cubic BN, vacancy on the B sublattice paired with Si substituting for B, charge 0, spin 1, about Cs symmetry, nucleus: B with 4 N at 1.52 to 1.59 Å, 3.06 Å from the atom with the most spin, mean of 2 alike / r2SCAN on HSE06 geometries (remark: in a test radical the isotropic part was over 25% off the all-electron value) / isotropic ¹¹B hyperfine coupling constant: -7.17 MHz / axial part b of the boron-11 hyperfine tensor (where A∥ = a + 2b): 1.20 MHz